Calculated properties

Calculations on the cleavage of NH* to H* + N* on Ir(111) predosed to a coverage of 7.8 NH/nm² (in-plane cell area 1.03 nm²) with r²SCAN+rVV10//rev-vdW-DF2 (remark: not checked against measurements) yield a reaction energy with each species adsorbed separately of -0.21 eV.
With rev-vdW-DF2, we obtain for the loss of H from cyclo[CH2CHCHCHCHCH](a) to yield C6H6(a) + H(a) on Rh(211) (remark: not checked against measurements) a reaction energy with each species adsorbed separately of -0.60 eV.
With optB88-vdW//rev-vdW-DF2, we obtain for CCN(ads) → C2(ads) + N(ads) on CoAl(110) with mixed Al/Co termination (remark: not checked against measurements; the program warned about an electronic state) a reaction energy with each species adsorbed separately of -0.35 eV.
Calculations on the etch step *Hf + *OH + HF(g) + H2O(g) → *Hf-F + H2O(g) + H2O(g) (HF turning OH into H2O, with H2O as the proton's relay) on hydroxylated monoclinic HfO2 (001) slab, 7.6 bridging OH per nm² (surface area of 1.06 nm² per cell) with RPBE//r²SCAN+rVV10 (remark: not checked against measurements; other bonds change too) yield a most favorable ΔEr among the sites examined, with reactants and products both at infinite separation of -0.57 eV.
With r²SCAN+rVV10//rev-vdW-DF2, we obtain for Al(C2H5)3F(ads) → Al(C2H5)3(ads) + F(ads) on RhAl(110) with mixed Al/Rh termination (remark: this method puts whole depositions too far uphill; a bond is so stretched that an adsorbate may be little more than its pieces) a reaction energy with each species adsorbed separately of 0.75 eV.
With optB88-vdW//rev-vdW-DF2, we obtain for SiH3Cl(ads) → SiH2Cl(ads) + H(ads) on NiSi(111) with mixed Ni/Si termination (remark: not checked against measurements) a reaction energy with each species adsorbed separately of -1.24 eV.
Calculations on CH2C(CH)CH2O(a) → CH2C(C)CH2O(a) + H(a) on the Ru(10-15) facet with r²SCAN+rVV10//rev-vdW-DF2 (remark: not checked against measurements) yield a reaction energy with each species adsorbed separately of -0.75 eV.
Calculations on the reaction Si-CH3 + HF → Si-F + CH4 of one molecule with one Si-CH3 bond in organosilicate glass (SiCOH) with one methyl group to three Si (modelled as Si30C10O55H30) (at one 1.83 Å bond picked as typical, with the attacked Si bonded to 3 O and 1 C, and the leaving C to 3 H and 1 Si at angles of 110°, 111° and 112° to the bond) with PBE0-D3(BJ) on r²SCAN+rVV10 geometries (remark: the same calculation in r2SCAN+rVV10 missed its lab check on reaction energies; the glass is a bond-switching model) yield a reaction energy ΔE (from the isolated molecule and bare glass, byproduct released as gas, negative if favorable) of -1.37 eV.